Simulation summary

formula	symmetry	functional	intrinsic Seebeck coefficient at 300 K with DOS scattering [μV K⁻¹]	intrinsic Seebeck coefficient at 600 K with DOS scattering [μV K⁻¹]	intrinsic Seebeck coefficient at 900 K with DOS scattering [μV K⁻¹]
Ba2SrGa2As4	C2/m	HSE06+SOC	-433	-238	-202